Task: estimate the r2SCAN with half a core hole result for an O atom (of a hydroxyl; neighbours In at 2.13 Å (which has 5 O), Zn at 2.25 Å (4 O), In at 2.28 Å (6 O); H at 1.018 Å; 1.02 Å from the defect) at interstitial H (charge +1; as a hydroxyl; nearest metals In at 2.5 Å, In at 2.6 Å, Zn at 2.7 Å, In at 2.8 Å and Zn at 2.9 Å) in a-InZnO (In:Zn = 2:1) (1 eV broadening, energies calibrated against the measured ZnO peak) (remark: not checked against measurements; a learned potential made the glass).
Answer: peak cross-section of the O K-edge absorption (1st of 2 peaks) 0.85 Mb and peak cross-section of the O K-edge absorption (2nd of 2 peaks) 1.34 Mb

Q: What does r2SCAN with half a core hole give for an O atom (neighbours Ga at 1.93 Å (which has 4 O), In at 2.08 Å (5 O), In at 2.23 Å (6 O); 1.95 Å from the defect) at an O vacancy (charge +2; the missing O was bonded to 3 In and 1 Zn; nearest metals In at 2.1 Å, In at 2.4 Å, In at 2.7 Å, Zn at 2.8 Å and Zn at 3.4 Å) in amorphous In-Ga-Zn oxide (In:Ga:Zn = 2:1:3) (1 eV broadening, energy scale calibrated to ZnO's measured peak) (remark: not checked against measurements; a learned potential made the glass; includes a lasting rearrangement of the glass)?
A: The peak cross-section of the O K-edge absorption (1st of 4 peaks) is 1.12 Mb, the peak cross-section of the O K-edge absorption (2nd of 4 peaks) is 0.95 Mb, the peak cross-section of the O K-edge absorption (3rd of 4 peaks) is 0.56 Mb and the peak cross-section of the O K-edge absorption (4th of 4 peaks) is 0.60 Mb.